| compound | symmetry | case | functional | E$_{vac}$ − E$_{CBM}$ [eV] |
|---|---|---|---|---|
| AgNO3 | P21212 | (001) surface, 5.1 Å film | DFT (PBEsol) | 4.26 |
| scheelite-type scandium vanadate | I4$_1$/a | (101) surface plane, thickness t = 13.2 Å | r2SCAN meta-GGA | 3.88 |